Computed values

ZrSe2I2 (#12), +2% biaxial strain in the (001) plane, other dimensions held; HSE06+D3(BJ); lowest optical phonon at the zone centre (negative if imaginary) 45.56 cm⁻¹
ZnPd2In (#225); PET-OMAD-S (machine-learned potential); lowest optical phonon at the zone centre (negative if imaginary) 115.2 cm⁻¹
Lu2BiSbO6 (#146), +0.5% biaxial strain in the (0001) plane; r2SCAN (remark: doubtful); lowest optical phonon at the zone centre (negative if imaginary) 22.78 cm⁻¹; mean electronic relative permittivity 3.987; long-wavelength refractive index (mean over directions) 1.997; birefringence (extraordinary less ordinary index) -0.056
BaSi2 (P4332); r2SCAN; lowest optical phonon at the zone centre (negative if imaginary) 58.06 cm⁻¹